Within r²SCAN, Mg at the Ru(0001)/N-terminated WC-type TaN(0001) coincidence interface (one solute atom per 1.01 nm², matched at 16:13 surface cells, rotated by 13.9°, TaN strained by 2.2% and 2.2%) (remark: this method missed its lab check; an idealized interface, with no sites tried inside the TaN; the fracture surfaces are metastable) is found to have a Rice-Wang ΔW$_{sep}$ per solute, solute retained on the cleaved Ru surface (< 0 embrittling) of 0.59 eV and a ΔW$_{sep}$ per unit area, solute staying with the Ru slab on separation of 0.09 J m-2. V-doped Σ3 (112)[1-10] symmetric tilt grain boundary in bcc Mo (one solute atom per 0.73 nm²) was studied in r²SCAN (remark: only its sign was checked against measurements), where its ΔW$_{sep}$ per solute atom (Rice-Wang), solute at the most stable site of either fracture surface, negative for embrittlement equals -0.17 eV and its areal change in separation energy caused by the solute, for the most favorable site on either fracture surface equals -0.04 J m-2. Within GGA-PBEsol, Bi at the Σ11 (332)[1-10] symmetric tilt grain boundary in fcc Cu (one solute atom per 1.20 nm²) (remark: only its sign in r2SCAN was checked against measurements) is found to have a ΔW$_{sep}$ per solute atom (Rice-Wang), solute at the most stable site of either fracture surface, negative for embrittlement of -1.88 eV.